Computed values

Task: estimate the DFT (PBEsol) result for Va_{Al}[0] (site 2 of 5) in trigonal Ta-Mn-Al compound TaMnAl10 in P312 (36-atom cell).
Answer: mean outward shift of the defect site's first shell of neighbours -0.023 Å and largest shift of a host atom 0.176 Å

Q: What does DFT (r2SCAN) give for Va_{La}[0] (site 2 of 2) in monoclinic La2TaNbO8 (lanthanum tantalum niobium oxide) in P2 (24-atom cell)?
A: The mean outward shift of the defect site's first shell of neighbours is 0.141 Å and the largest shift of a host atom is 0.277 Å.

Q: What does DFT (PBEsol) give for Va_{Nb}[0] in hexagonal VNbC2 (vanadium niobium carbide) in P-6m2 (36-atom cell)?
A: The mean outward shift of the defect site's first shell of neighbours is 0.129 Å and the largest shift of a host atom is 0.259 Å.

Task: estimate the DFT (PBEsol) result for Va_{O}[0] in orthorhombic AgAuO (silver gold oxide) in Cmme (24-atom cell).
Answer: mean outward shift of the defect site's first shell of neighbours -0.383 Å and largest shift of a host atom 0.526 Å

Q: What does DFT (r2SCAN) give for a neutral Sn-on-Ge antisite (site 1 of 3) in SnGe in P3m1 (24-atom cell)?
A: The mean outward shift of the defect site's first shell of neighbours is 0.115 Å and the largest shift of a host atom is 0.185 Å.

Task: estimate the DFT (PBEsol) result for a neutral Al vacancy (site 5 of 5) in GaAl5N6 in P3m1 (48-atom cell).
Answer: mean outward shift of the defect site's first shell of neighbours 0.226 Å and largest shift of a host atom 0.235 Å

Q: What does DFT (r2SCAN) give for Va_{Li}[0] in cubic Li-Cd-Pd compound Li2CdPd in Fm-3m (32-atom cell)?
A: The mean outward shift of the defect site's first shell of neighbours is -0.198 Å and the largest shift of a host atom is 0.447 Å.

Q: What does DFT (PBEsol) give for Ta_{Zr}[0] in tetragonal Ta-Zr-Cu compound TaZrCu in I4mm (27-atom cell)?
A: The mean outward shift of the defect site's first shell of neighbours is -0.031 Å and the largest shift of a host atom is 0.079 Å.

Q: What does DFT (PBE) give for a neutral Ta vacancy (site 2 of 4) in Ta4C3 in R3m (28-atom cell)?
A: The mean outward shift of the defect site's first shell of neighbours is -0.014 Å and the largest shift of a host atom is 0.085 Å.

Q: What does DFT (PBE) give for a neutral Pt vacancy in TiPtSi in F-43m (24-atom cell)?
A: The mean outward shift of the defect site's first shell of neighbours is -0.138 Å and the largest shift of a host atom is 0.281 Å.

Task: estimate the DFT (r2SCAN) result for Va_{Mg}[0] (site 3 of 3) in monoclinic Mg5ZnO6 (magnesium zinc oxide) in C2/m (24-atom cell).
Answer: mean outward shift of the defect site's first shell of neighbours 0.108 Å and largest shift of a host atom 0.142 Å

Task: estimate the DFT (PBE) result for Va_{Co}[0] in tetragonal Fe-Co-Pt-Ni compound FeCoPtNi in P4/mmm (32-atom cell).
Answer: mean outward shift of the defect site's first shell of neighbours -0.021 Å and largest shift of a host atom 0.061 Å